Calculated properties

## slab of Pca2_1 HfO2(001) in contact on both sides with the Si face of short-circuited CoSi2(001) electrodes, 8 cation planes in the film, lattice mismatch taken up by straining the CaF2-type CoSi2, sharp-interface monodomain model, polarization relative to the cubic fluorite parent
r2SCAN+rVV10 results
remark: not checked against measurements
electrode ε2 (lower principal value, matched to film, tensile +): -5.6 %
first principal strain ε1 of the electrode lattice-matched to the film (tension positive): -1.6 %

## AlSb (space group F-43m), O on Sb's site, charge -1, O relaxed off the site, no free-carrier scattering, 1e20 defects/cm³, 300 K, relaxation-time approximation
PBEsol (partly with r2SCAN force constants) + T-matrix and Boltzmann transport results
remark: the same calculation in r2SCAN missed its lab check on dopants that give free carriers; the defect's scattering is probably a little low
phonon frequency at 50% thermal conductivity accumulation: 0.80 THz
phonon mean free path ℓ at which the normalised accumulated κ is 50%: 360 nm

## Si(110) with an overlayer of SiO2, Si atom (bonded to 3 Si at 2.34 to 2.39 Å; 2.1 Å from the defect's centre; 6.7 Å into the Si from the interface) at a Si vacancy (charge -1; spin moment 1 μB; 6.7 Å into the Si from the interface) in a stack
PBEsol ΔSCF on HSE06 geometries results
remark: atoms' shifts narrowly missed their lab check; one small model of the interface; the mean of any spin-split line; the frozen core made Si's shifts 12% too large in test molecules; not converged with the cell's size
Si 2p CLS vs. the same atom with the defect absent: -0.99 eV

## oxidative attack of aqueous HO2⁻ on the Si–Ge bond of the SiH(GeH3)2–GeH3 cluster model of SiGe, 3 extra explicit H2O, [etchant] = 1 M, multistep oxidation pathway
PBE0-D3(BJ)/SMD//B3LYP-D4 results
remark: this method missed its lab check; ωB97M-V's barriers for Ge and SiGe are far above those from measured etch rates
Gibbs free energy barrier at 25 °C (largest rise from the reactants or any preceding minimum): 53.8 kJ/mol
log10(k_Eyring/s⁻¹) per bond at 25 °C with 1 mol/L etchant: 3.4

## aqueous conversion of [Cu(C7H4O3)(H2O)4] (octahedral, doublet, ligand bound by 1 carboxyl O and 1 phenolic O) to [Cu(C7H4O3)(H2O)3] (square pyramidal, doublet, ligand bound by 1 carboxyl O and 1 phenolic O), balanced by liquid water; ligand, in any protonation state: salicylate
ωB97M-V/SMD//B3LYP-D4 with 12 explicit outer waters and a learned potential's vibrations results
remark: not checked against measurements; unsure by about 10 kJ/mol
ΔG° at 25 °C: 3.0 kJ/mol

## amorphous InGaZnO4, O atom (bonded to 2 In, 1 Ga and 1 Zn; 2.61 Å from the defect) at an O vacancy holding one H (charge +1; as H on metal; the missing O was bonded to 1 In, 2 Ga and 1 Zn; nearest metals Ga at 1.9 Å, Zn at 2.1 Å, In at 2.3 Å, Ga at 2.5 Å and Ga at 2.9 Å)
HSE06 on r2SCAN geometries results
remark: such values missed their lab check; a learned potential made the glass
¹⁷O QCC (C_Q): 5.72 MHz

## amorphous HfF4, ligand transfer F* + HCl → Cl* + HF, which hands Cl to a top Hf atom (originally bonded to 6 F), 1.39 nm² supercell
r2SCAN+rVV10 results
remark: one site of one small amorphous model
product-state length of the new Cl-Hf bond: 2.32 Å

## gaseous tris(N,N'-diisopropylformamidinato)indium (In(iPr-fmd)3), In atom (bonded to 6 N), free molecule
r2SCAN+rVV10 results
minimum bond distance r_min(In–N): 2.25 Å
largest bond length d(In–N): 2.27 Å

## removal of one neutral chlorine atom from gaseous AlCl(OH)2⁻ to leave Al(OH)2⁻
ωB97M-V//ωB97X-D3(BJ) results
remark: not checked against measurements
E_diss at 0 K: 4.01 eV

## gallium(III) nitride (GaN), Si_i center, direction-averaged, q = +4, n_def = 1e20 cm⁻³, carrier-phonon scattering not included
r2SCAN + T-matrix and Boltzmann transport results
remark: this method missed its lab check on dopants that give free carriers; the defect's scattering is probably a little low
lattice thermal conductivity at 300 K with defect scattering from force-constant changes only (defect mass neglected): 78.9 W/(m K)

## hydroxylated (-111) surface of monoclinic HfO2 with 2.3 terminal and 2.3 bridging OH groups per nm², F atom (bonded to S; one of 5 alike) of intact adsorbed SF6, θ = 0.76 nm⁻²
HSE06 ΔSCF on r2SCAN+rVV10 geometries results
remark: its lab check passed, but had no case like this; less sure, as electrons probably drifted into a level that the hole pulls down
F 1s core-electron binding energy (CEBE) from the adsorbate-free substrate's vacuum level on a scale anchored to one measured line: 694.14 eV

## clean (0001) surface of ruthenium, surface Ru atom (bonded to 9 Ru, and to N of the adsorbate; 0.1 Å above the adsorbate-free surface's top heavy atom) beside intact adsorbed N2, θ = 0.99 nm⁻²
RPBE ΔSCF on r2SCAN+rVV10 geometries results
binding energy of the Ru 3d5/2 photoemission line (zero at the Fermi level, calibrated using one measured line): 279.89 eV
Ru 3d5/2 binding energy shift relative to the substrate peak: -0.10 eV

## perovskite compound NdScO3, Pnma, stress-free, axes apc ≤ bpc ≤ cpc
PBEsol on r2SCAN+rVV10 geometries results
remark: not checked against measurements
average BEC of O along a: -2.56 e
avg. O Born effective charge (BEC, bb component): -2.73 e
mean cc component of the Born effective charge tensor of O: -2.73 e

## reaction Co(tmeda)* → Co(CH3N(CH2)CH2CH2N(CH3)CH3)* + H* on Al/Co-terminated CoAl(110), tmeda: tetramethylethylenediamine
rev-vdW-DF2 results
remark: this method missed its lab check; the program warned about an electronic state
activation energy from the adsorbed reactant: 0.91 eV

## initially clean Pd(110) after adsorption of 1.2 Cl atoms per nm², 0.86 nm² supercell
r2SCAN+rVV10 results
remark: from a provisional projection; its electronic state is in doubt; r2SCAN+rVV10's magnetism here may be an artefact
average back-bond ICOHP to Pd before surface modification (bonds that stay intact, surface Pd that receives 1 added Cl): -0.99 eV
ICOHP_avg,after of retained Pd–Pd back bonds for surface Pd coordinated by 1 added Cl: -0.92 eV

## Si0.5Ge0.5(100)-(2×1), with one H on each dimer atom, cell's unreacted Si-H bonds (3, held in place) around the step Si-H* + HfCl4 → Si-HfCl3* + HCl, 1.2 nm² cell
PBEsol Born charges results
remark: not checked against measurements; one random arrangement of the alloy; rough, from few k-points
combined infrared band strength of their stretches prior to the step, for polarisation normal to the surface: 39 km/mol

## Co on free-standing pristine 1L 1H-WSe2 under +2% biaxial strain (tensile)
rev-vdW-DF2 on r2SCAN+rVV10 geometries results
remark: the same calculation in r2SCAN+rVV10 missed its lab check
E_ads at the most favorable site, referenced to the isolated atom, positive for binding: 2.50 eV
saddle-point energy for permeation relative to the free atom: -1.61 eV

## gas-phase dissociation MeNHNH2 → CH3NHNH + H, parent molecule: methylhydrazine
r2SCAN-D4//ωB97X-D3(BJ) results
remark: not checked against measurements
ΔE_diss(0 K): 3.18 eV

## quartz-type germanium oxide, H_i center, charge state +1
r²SCAN results
remark: such values missed their lab check
initial-state shift in O 1s core-electron binding energy (ΔCEBE) from its perfect-crystal value, for a single atom 3.4 Å from the defect center: 0.91 eV
initial-state shift in Ge 2p core-electron binding energy (ΔCEBE) from its perfect-crystal value, for a single atom 3.4 Å from the defect center: 0.53 eV
initial-state shift in O 1s core-electron binding energy (ΔCEBE) from its perfect-crystal value, for a single atom 3.7 Å from the defect center: 0.90 eV

## SiClF3 adsorbed on the Si-terminated Mo3Si(110) surface
detailed balance with unit sticking on optB88-vdW//rev-vdW-DF2 results
remark: the same calculation in rev-vdW-DF2 missed its lab check on binding energies
base-10 logarithm of the desorption rate constant in s⁻¹ at 200 °C: 12.3
base-10 logarithm of the desorption rate constant in s⁻¹ at 300 °C: 12.8
base-10 logarithm of the desorption rate constant in s⁻¹ at 400 °C: 13.1

## gaseous Ir(NMe2)3⁺, doublet, cation of: tris(dimethylamido)iridium
ωB97X-D3(BJ) results
Ir Hirshfeld charge: 0.56 e
charge per NMe2 ligand (Hirshfeld): 0.15 e
Hirshfeld spin density on Ir: 0.90
spin population on each dimethylamido group from Hirshfeld partitioning: 0.04

## wurtzite AlN (space group P63mc), interstitial H next to interstitial N, charge -1, spin 1/2, about Cs symmetry, nucleus: N with 1 H at 1.01 Å and 3 Al at 1.78 to 1.95 Å, part of the defect, 2.0 Å from the atom with the most spin
DD-PBE0 on HSE06 geometries results
remark: this charge is never the stable one
isotropic hyperfine parameter A_iso of ¹⁴N: 109 MHz
¹⁴N anisotropic hyperfine constant b (A∥ = a + 2b): 8.96 MHz
¹⁴N quadrupole coupling constant e²qQ/h: 3.64 MHz
net spin within the atom's Voronoi cell: 0.175 electrons

## amorphous Al2O3 with 7.2 OH per nm², bis(tert-butylimido)bis(dimethylamido)molybdenum adsorbed on a full inhibitor layer of ethanol (bound by EtOH + OH* → C2H5O* + H2O; 5.4 per nm²), 1.11 nm² cell
transition-state theory on HSE06-D3(BJ)//r2SCAN+rVV10 results
remark: not checked against measurements; crowded by its periodic images; one patch of a glass that a learned potential made; the slab has a lower form; with estimated vibrations
activation energy for molecular desorption from the Arrhenius equation at 250 °C: 0.76 eV
log10 k_des (k_des in s⁻¹) for desorption of the intact molecule at 150 °C: 10.6
log10 k_des (k_des in s⁻¹) for desorption of the intact molecule at 250 °C: 12.4

## the reaction SiClI* → SiI* + Cl* on Si-terminated ZrSi2(021) (axes c < a < b)
r2SCAN+rVV10//rev-vdW-DF2 results
remark: the same calculation in rev-vdW-DF2 missed its lab check; the saddle is mainly another motion than the bond's breaking
activation energy from the adsorbed reactant: 0.33 eV

## zinc(II) selenide (ZnSe) (space group F-43m, #216), three-layer (111) twin lamella, for the two interfaces together
r²SCAN results
remark: not checked against measurements
fault energy per unit area: 18.5 mJ/m²
unrelaxed fault energy: 19.0 mJ/m²

## aqueous conversion of [Ca(H2PO4)(H2O)7]⁺ (dodecahedral, singlet, ligand bound by 1 phosphoryl O, protonated at phosphoryl O ×2) to [Ca(H2PO4)(H2O)5]⁺ (octahedral, singlet, ligand bound by 1 phosphoryl O, protonated at phosphoryl O ×2), balanced by liquid water; ligand, in any protonation state: phosphate
LC-ωPBE-D3(BJ)/SMD//B3LYP-D4 with no outer waters results
remark: not checked against measurements
ΔG° at 25 °C: -8.9 kJ/mol

## amorphous indium gallium zinc oxide with an atomic ratio of In:Ga:Zn = 2:2:1, Zn atom (bonded to 4 O at 1.93 to 2.05 Å), pristine, quenched model 5
LAK on r2SCAN geometries results
remark: such values missed their lab check; a learned potential made the glass
nuclear quadrupole coupling constant C_Q of ⁶⁷Zn: -11.6 MHz

## ZrO2 (polar orthorhombic, No. 29) doped with La and Nb on 6.25% and 6.25% of the cation sites respectively, at zero stress, single quasirandom Zr28La2Nb2O64 supercell without domain walls, tensor axes: 1 long axis, 3 along P (P = 0 in fluorite)
r²SCAN results
remark: not checked against measurements
piezoelectric stress constant e33: -1.82 C/m²
piezoelectric stress constant e31: -2.53 C/m²
piezoelectric stress constant e32: -2.03 C/m²
piezoelectric stress constant e15: -0.37 C/m²
piezoelectric stress constant e24: 0.80 C/m²

## dissociative attachment of an electron to an isolated As(OH) molecule yielding OH⁻ and atomic As
ωB97M-V//ωB97X-D3(BJ) results
remark: not checked against measurements
thermodynamic energy threshold E_thr at 0 K: 1.53 eV

## Cl substituting for Co at the coincidence interface of Si-terminated CoSi2(111) with Ru(0001), interfacial solute density of one atom per 0.86 nm², 7:13 surface cells in coincidence at 5.2°, ruthenium layer strained by 2% and 2%
GGA-PBEsol results
remark: the same calculation in r2SCAN missed its lab check; an idealized interface, with no sites tried inside the Ru; the conductor would break within itself first
Rice-Wang ΔW_sep per solute, solute retained on the cleaved CoSi2 surface (< 0 embrittling): -2.67 eV

## the reactant complex of the gas-phase reaction HfCpCl3 + Si(OH)(CH3)(OSiH3)2 → Hf(OSi(CH3)(OSiH3)2)CpCl2 + HCl, singlet; second reactant: a molecular model of a silanol beside a methyl; surface modeled: a low-k organosilicate
ωB97M-V//ωB97X-D3(BJ) results
remark: not checked against measurements
H(298 K) − ΣH(free reactants, 298 K): -65.6 kJ/mol

## the reaction Hf(NH3)Cl2* → HfCl2* + NH3* on Hf/N-terminated HfN(100)
optB88-vdW//rev-vdW-DF2 results
remark: the same calculation in rev-vdW-DF2 missed its lab check; the program warned about an electronic state
activation energy from the adsorbed reactant: 0.82 eV